DFT results

compound & system & functional & remark & result \\
\hline
A-type lanthanum oxide & interstitial O adjacent to a H interstitial, defect charge +1, O site with CN = 6, C1 point symmetry & HSE06 at r2SCAN's lattice & - & d(H–O) at the defect 0.967 Å; H···O distance from the defect H atom to the nearest acceptor it points toward 2.076 Å; length of the defect's O-O bond 1.435 Å \\
tetragonal germanium dioxide & H interstitial adjacent to Si at the Ge position, defect charge +1, Cs point symmetry & DFT (r2SCAN) & - & d(H–O) at the defect 0.987 Å; H···O distance from the defect H atom to the nearest acceptor it points toward 1.943 Å; mean Si–O distance (defect Si to 3 O neighbours) 1.749 Å; total spin moment m_spin 0 Bohr magnetons \\
rutile titanium dioxide & H interstitial adjacent to a Ti vacancy defect, defect charge -3, Cs point symmetry & DFT (r2SCAN) & the perfect host has unstable modes in r2SCAN & d(H–O) at the defect 0.973 Å; H···O distance from the defect H atom to the nearest acceptor it points toward 2.209 Å; total spin moment m_spin 0 Bohr magnetons \\